When the oxygen vacancy (V_O) close to the interface of ZnO(11-20) with amorphous Al2O3 (5.3 Å from interface 1 in a-Al2O3, coordinated by 3 Al) is calculated with r²SCAN (remark: one site in one model; shallow levels aren't counted; includes a wider rearrangement of the stack; a lower structure may be missing), the stable charge across the gap of ZnO is 2 e.